reaction Ru(C2H5)Cp(CO)2* + O* → Ru(C2H4)Cp(CO)2* + OH* on Ru(10-11)
functional: optB88-vdW//rev-vdW-DF2
remark: this method puts whole depositions too far uphill; a ligand is bound by another atom than usual; an adsorbate's ring lies on the surface, and has nearly left its metal
energy change of the surface reaction, each species adsorbed on its own: -1.15 eV

*Al(CH₃)₂Cl → *Al(CH₃)₂ + *Cl on Ni₂Al₃(101̄1) (Al-terminated)
functional: rev-vdW-DF2
remark: this method puts whole depositions too far uphill
energy change of the surface reaction, each species adsorbed on its own: -0.07 eV